crystal & symmetry & system & theory & E_vac − E_F [eV] \\
\hline
Ca₄RhIn & C2/c, monoclinic & (130) face & DFT (r2SCAN) & 2.95 \\